Formula & Case & Theory & Remark & Result \\
\hline
CHCCHCHCCH* + O* -> CHCCHCHCC* + OH* on Mo (111) & - & optB88-vdW//rev-vdW-DF2 & the same calculation in rev-vdW-DF2 missed its lab check & ΔE‡ from the separately adsorbed reactants 1.30 eV \\
amorphous 1:1:4 indium-gallium-zinc oxide & O atom (neighbours Zn at 1.99 Å (which has 4 O), Zn at 2.01 Å (4 O), Zn at 2.11 Å (4 O), In at 2.18 Å (6 O)), defect-free, quenched sample 4 & r²SCAN ΔSCF & not checked against measurements; a learned potential made the glass & E$_{B}$(O 1s) − ⟨E$_{B}$(O 1s, defect-free film)⟩ 0.01 eV \\
CHCHCC(C)O* + O* -> CCHCC(C)O* + OH* on Ir (211) & - & r²SCAN+rVV10//rev-vdW-DF2 & the same calculation in rev-vdW-DF2 missed its lab check & ΔE‡ from the separately adsorbed reactants 1.99 eV \\
short-circuited TiN(111)/Al$_{0.67}$Sc$_{0.33}$N(0001)/TiN(111) capacitor with a wurtzite film and Ti-terminated electrodes & 16 cation planes thick, ordered alloy with zigzag chains of the rarer cation, rock-salt TiN strained to fit the film, abrupt single-domain model & TASK on r²SCAN+rVV10 geometries & the same calculation in HSE06 missed its lab check; the electrode is strained by up to 5.6% & electron Schottky barrier height with polarization pointing away from the interface 0.88 eV; Schottky barrier for electrons Φ$_{Bn}$ (P toward the contact) 2.10 eV; p-type Schottky barrier with polarisation pointing away from the interface 3.11 eV; depth of the valence-band maximum below the electrode Fermi level (P toward the interface) 1.89 eV \\